Formula; Space group; System; Functional; Remark; Result
B2AlP2Sb; P3m1; -; PBE; -; "elastic constant C13 41.21 GPa; elastic constant C33 251.6 GPa; elastic constant C44 57.43 GPa; isotropic Poisson ratio (VRH) 0.214; HV (empirical estimate) 10.61 GPa; aggregate compressional wave velocity VP 7.147 km s⁻¹"
TiAuCu2; P4/mmm; -; PET-OMat-S (machine-learned potential); -; cell volume per atom 15 Å^3/atom
ZrNi4Zn; F-43m; +1.6% uniaxial deformation along [001]; r2SCAN; -; theoretical electronic band gap 0.0 eV
LaMnZn2; P4/mmm; moments aligned ferromagnetically; PBE; -; "DOS near EF (about ±0.4 eV) 0.794 states/eV per atom; spin polarization around the Fermi energy -17.37 %; highest spin magnetic moment among all atomic sites 3.558 μ_B"
Fe4Co3Pd; Im-3m; in the unit cell of Fe4Co3Ni; PET-OMat-S (machine-learned potential); -; "elastic constant C11 94.74 GPa; elastic constant C12 103.0 GPa; elastic constant C44 141.3 GPa"
ordered Mg0.375Cd0.125Zn0.5Te; Pm; -; mBJ; -; conduction-band effective mass 0.20 m₀
Y3InGa3AlN8; Pm; -; PBE; -; hole eff. mass (directional harmonic avg.) 2.184 m₀
Hf2SiN4; Fd-3m; on the lattice of Ge2SiN4; PBEsol; -; "DOS near EF (about ±0.4 eV) 0.188 states/eV per atom; Hill shear modulus 138.2 GPa; modulus of elasticity (Hill average) 381.2 GPa; elastic constant C11 691.5 GPa; elastic constant C12 440.6 GPa; elastic constant C44 147.5 GPa"
HfTaW4; F-43m; -; PBE; -; "ρ_calc 16.86 g/cc; average nearest-neighbor distance 2.824 Å; lattice parameter a 7.555 Å; mean distance d_avg of the 16 nearest atoms from the Ta site 3.167 Å"
MoNb2CN2; P-6m2; -; LDA; -; cell volume per atom 10 Å^3/atom
Ti2TaMoCo8; P3m1; -; PBE; -; "ρ_calc 9.444 g/cc; average nearest-neighbor distance 2.463 Å; lattice parameter a 4.732 Å; lattice parameter c 7.654 Å; mean distance d_avg of the 16 nearest atoms from the Mo site 2.787 Å"
Ba2AgSb; Fm-3m; +1% (110) biaxial strain, out-of-plane dimension fixed; PBE; -; softest optical mode frequency at q = 0 (negative if unstable) 51.61 cm⁻¹
Hf5Al2C3; R-3m; -3.6% uniaxial deformation along [11-20]; PBE; -; "DOS near EF (about ±0.2 eV) 0.259 states/eV per atom; energy relative to the unstrained structure 20.48 meV per atom; σ (uniaxial, tension positive) -11.60 GPa"
Hf5Zr5Pt6; Amm2; -; PET-MAD-S 1.6 (machine-learned potential); without LO-TO splitting; highest Γ-point phonon frequency 257 cm⁻¹
VGa2; P6422; -; MACE-MPA-0 (machine-learned potential); without LO-TO splitting; highest Γ-point phonon frequency 228 cm⁻¹
ScGaAl2O6; R3; +1.5% uniaxial deformation along [0001]; PBEsol; -; cell volume per atom 10 Å^3/atom